F12 S2 Si1 in R3̄m was studied in HSE06+D3, where its formation energy equals -2.22 eV/atom.

Within r2SCAN, Co16 Lu5 Zr3 in P4̄3m is found to have a density of 10.13 g/cm³, an energy above competing phases of 21 meV/atom, a cohesive energy of 4.97 eV/atom and a states at Fermi level of 0.91 per eV per atom.

Within r2SCAN, Al3 Cs3 O1 S1 Se4 in P2₁/c is found to have a net magnetic moment of 0.00 μB/atom.

Ga1 Si3 Te9 Tl4 in R3̄m was studied in r2SCAN+rVV10, where its volume equals 35.4 Å³/atom.

Within r2SCAN with independent particles and G0W0's gap, at long wavelengths, Be1 Mg19 Se20 in P3m1 (gap: G0W0, wavelength: 589, thickness: 500) is found to have a long-wave refractive index by independent particles of 2.31 and a long-wave birefringence by independent particles of 0.015.

Within phonons alone in r2SCAN, at 300 K, As1 Hf2 Si1 Te2 in P4̄m2 is found to have a mean free path of electrons at 300 K in r2SCAN of 16.3 nm.

The (210) face of ordered Mg₀.₇₅Zn₀.₂₅O in Pm3̄m was studied in r2SCAN+rVV10, where its surface energy equals 1.88 J/m2.

Within r2SCAN+rVV10, As2 Mg1 Sn1 in P4̄m2 is found to have a bulk modulus of 56 GPa.

SrSnO3 in Cmcm was studied in HSE06, where its computed band gap equals 4.20 eV. When SrSnO3 (Pnma) is measured, the band gap is 4.16 eV.

PtGeIr2S4 in Cc was studied in r2SCAN, where its bulk modulus equals 157 GPa.

Within G0W0 with spin-orbit coupling, As1 Sr1 in P6̄2m is found to have a computed band gap of 1.11 eV.

Within r2SCAN+U, F6 Mo1 Tl3 in C2/m is found to have a volume of 19.1 Å³/atom.

Within r2SCAN, Al1 B6 Cr6 Si2 in Cmmm (remark: the magnetic order is undecided) is found to have a net magnetic moment of 0.00 μB/atom.

Within r2SCAN, O8 Tc3 in P4/mmm is found to have a density of 4.34 g/cm³, an energy above competing phases of 161 meV/atom, a cohesive energy of 5.14 eV/atom and a states at Fermi level of 0.27 per eV per atom.

Within strained cells' stresses (r2SCAN+rVV10), Nb3 Sb2 Te5 in I4̄3m (temperature: 600, bands: hse06, carriers: holes, doping: 19) is found to have a longitudinal modulus, as AMSET was given it of 199 GPa.

Within r2SCAN, the (302) face of Bi11 La13 O24 Se12 in Amm2 (remark: may be polar) is found to have a surface energy of 0.84 J/m2.